spinel Lu2FeS4, Au replacing Fe (Au_{Fe}), 1 out of 4
functional: HSE06
mean density of states in a window of roughly ±0.4 eV centred on EF: 0.009 states/eV per atom
total magnetic moment per cell: 13 μB
highest spin moment of any atom: 3.973 μB

Co2Ni3Si10 [I4/mmm]
functional: PET-OMat-S (machine-learned potential)
arithmetic mean of the Voigt and Reuss shear moduli: 48.06 GPa
aggregate Young's modulus Y (VRH): 130.2 GPa
elastic constant C11: 221.4 GPa
elastic constant C12: 99.46 GPa
elastic constant C13: 126.9 GPa
elastic constant C33: 190.0 GPa

ordered SrSnSe0.5S1.5 [Cm]
functional: PET-OMAD-S (machine-learned potential)
volume per atom: 26.3 Å3/atom

Ir5Rh4 (010) [Immm], d_slab = 8.1 Å
functional: LDA
mean density of states in a window of roughly ±0.2 eV centred on EF: 1.406 states/eV per atom

LiRuO3 [R-3c], (11-20) surface, 10.1 Å film
functional: HSE06
computed band gap: 0.00 eV

ZnAs2F12 [P-1], nanosheet, 1L
functional: rVV10
remark: doubtful
directionally averaged hole effective mass (harmonic mean): 5.777 m₀

PdAuIn2 (110) [P4/mmm], d_slab = 7.0 Å
functional: LDA
remark: doubtful: the k-mesh, or the interpolation on it, may be too coarse
mean density of states in a window of roughly ±0.2 eV centred on EF: 0.399 states/eV per atom

MgYPd2 [P4/mmm], (110) surface, 4.8 Å film
functional: LDA
remark: doubtful: it includes the strain energy of another functional's geometry
γ_surf: 1.29 J m⁻²

HfTiCu3 [P4/nmm], Sc replacing Hf (Sc_{Hf}), 1 out of 8
functional: r2SCAN
mean density of states in a window of roughly ±0.4 eV centred on EF: 0.445 states/eV per atom

PtSbSe (010) [Pmn2_1], d_slab = 20.7 Å
functional: r2SCAN
computed band gap: 0.00 eV

AuZn5 (010) [P2_1/m], d_slab = 12.0 Å
functional: AM05
remark: doubtful: it includes the strain energy of another functional's geometry
γ_surf: 1.53 J m⁻²

GaSe2 [P-1], nanosheet, 2 ML
functional: HSE06+D3
valence band maximum below the vacuum level: 5.26 eV

HfPdAgIn [F-43m], Si replacing In (Si_{In}), 1 out of 8
functional: PBEsol
mean density of states in a window of roughly ±0.4 eV centred on EF: 0.365 states/eV per atom

GdSbO4 [P2/c]
functional: HLE17
highest spin moment of any atom: 6.656 μB

ordered CdS0.5Te0.5 (100) [Pmn2_1], d_slab = 8.7 Å
functional: r2SCAN
conduction band minimum below the vacuum level: 3.91 eV

ordered Ba0.75Ca0.25Se [P4/mmm], neutral Ba vacancy (V_{Ba}) (site 1 of 2), 32-atom supercell, referenced to the pure elements
functional: MS0
remark: doubtful: it includes the strain energy of another functional's geometry
defect formation enthalpy ΔHf: 7.07 eV